ZnIr$_{3}$Sc$_{4}$ (R-3m, #166) by r2SCAN meta-GGA → absorptive part of the interband relative permittivity at 0.5 eV 52, absorptive part of the interband relative permittivity at 0.75 eV 34, absorptive part of the interband relative permittivity at 1 eV 53, absorptive part of the interband relative permittivity at 1.25 eV 48, absorptive part of the interband relative permittivity at 1.5 eV 31, absorptive part of the interband relative permittivity at 2 eV 13
Al$_{2}$Rh$_{3}$Mg (P4/mmm, #123) by r2SCAN meta-GGA → absorptive part of the interband relative permittivity at 0.5 eV 18, absorptive part of the interband relative permittivity at 0.75 eV 25, absorptive part of the interband relative permittivity at 1 eV 22, absorptive part of the interband relative permittivity at 1.25 eV 21, absorptive part of the interband relative permittivity at 1.5 eV 21, absorptive part of the interband relative permittivity at 2 eV 17